Calculated properties

Cd3(BO3)2 [P-1]
functional: r²SCAN+rVV10
magnetic moment: 0.0 μB per atom

hexagonal Hf5NiSn3 [P63/mcm, hexagonal]
functional: PBEsol
magnetic moment: 0.0 μB per atom

monoclinic SnGe2O6 [C2/c, monoclinic]
functional: r2SCAN
magnetic moment: 0.0 μB per atom

monoclinic Pd4B [C2/c, monoclinic]
functional: r2SCAN
magnetic moment: 0.0 μB per atom